Compound  Space group  Case  Method  Result
PbSn32S7F48  R3  -  optB86b-vdW  density 5.07 g/cm³; energy above competing phases 75 meV/atom
UB6O12  R-3  -  r²SCAN+rVV10  bulk modulus 50 GPa
CuMg4O5(201)  P21/m  -  r²SCAN+U  surface energy 1.14 J/m²
nitratine (NaNO3)  R-3c  -  HSE06 hybrid DFT  computed least direct gap 5.47 eV
Na5InTe3  P21/c  -  r²SCANh  formation energy -0.94 eV per atom
K3Sc4Te8  P63/mmc  -  r²SCAN+rVV10  density 4.38 g/cm³; energy above competing phases 31 meV/atom; cohesive energy 4.04 eV/atom; states at Fermi level 0.17 per eV per atom
Cs5Nb12O32  C2/m  -  r2SCAN meta-GGA  shear modulus 22 GPa; Young's modulus 58 GPa
Pd5Pt3As16(01-12)  R-3  slab: large  r2SCAN meta-GGA  adsorption energy of H by r2SCAN -0.17 eV; adsorption energy of S by r2SCAN -0.10 eV; adsorption energy of H less that of S by r2SCAN -0.07 eV
Ca4YSbTe4  I4/m  -  r²SCAN+rVV10  formation energy -1.78 eV per atom
PbAl2S3  P-3m1  -  r2SCAN meta-GGA  volume 22.3 Å³ per atom
Li2H3IO6  P21/m  (010) surface  r²SCAN+rVV10  ionization potential 7.07 eV
Ni4Be2Zn2Si  I4mm  -  r2SCAN meta-GGA  volume 10.4 Å³ per atom
Y4InBi3As  P4/nmm  -  r2SCAN meta-GGA  density 7.31 g/cm³; energy above competing phases 80 meV/atom; cohesive energy 4.26 eV/atom; states at Fermi level 0.17 per eV per atom
PbHfO4  P2/c  -  HSE06 hybrid DFT  computed least direct gap 3.25 eV
ZrTiWN4  P2/m  -  r2SCAN meta-GGA  net magnetic moment 0.00 μB per atom
CdZn2O3  Cc  -  r2SCAN meta-GGA  formation energy -1.46 eV per atom